Calculated properties

Compound  Space group  System  Functional  Result
V2MoRu  P4/mmm  on the lattice of Nb2MoRu  PBEsol  density of states within about 0.2 eV of the Fermi level 0.609 states/eV per atom; mean Fermi velocity 3.649 10⁵ m/s
Zn3Al  I4/mmm  -  LDA  density of states within about 0.2 eV of the Fermi level 0.298 states/eV per atom; mean Fermi velocity 14.19 10⁵ m/s
VSTe  P3m1  -  HSE06  density of states within about 0.2 eV of the Fermi level 0.289 states/eV per atom; spin polarisation near the Fermi level 46.35 %; largest spin moment on one atom 1.660 μB
YZrB4  Immm  -  mBEEF  density of states within about 0.2 eV of the Fermi level 0.197 states/eV per atom
Pt2HfGe2  I4/mmm  -  WC  density of states within about 0.2 eV of the Fermi level 0.486 states/eV per atom
TaCo2Ga  Fm-3m  ε_biax = -3.6% in the (001) plane  HSE06  density of states within about 0.2 eV of the Fermi level 0.158 states/eV per atom; spin polarisation near the Fermi level 66.26 %; largest spin moment on one atom 1.317 μB; energy relative to the unstrained cell 31.57 meV/atom; mean in-plane stress, positive in tension -10.89 GPa
Ta3Cu2  I4/mmm  -  HSE06  density of states within about 0.2 eV of the Fermi level 0.435 states/eV per atom; shear modulus (Hill average) 74.95 GPa; Young's modulus (Hill average) 198.5 GPa; elastic constant C11 254.2 GPa; elastic constant C12 172.1 GPa; elastic constant C13 137.4 GPa
ordered Hf0.5Ti0.5Zn  Fm-3m  -  vdW-DF3-opt1  density of states within about 0.2 eV of the Fermi level 0.329 states/eV per atom; mean Fermi velocity 2.892 10⁵ m/s
Pt3Se4Te2  P3m1  pressure: 0.5 GPa  r2SCAN+rVV10  density of states within about 0.2 eV of the Fermi level 0.293 states/eV per atom
ordered TaSi0.5Ge1.5  Cm  -  HSE06  density of states within about 0.2 eV of the Fermi level 0.228 states/eV per atom
YTiSi  P4/nmm  -  revTPSS  density of states within about 0.2 eV of the Fermi level 1.034 states/eV per atom
BaLa2Hg3  P4/mmm  -  HSEsol  density of states within about 0.2 eV of the Fermi level 0.769 states/eV per atom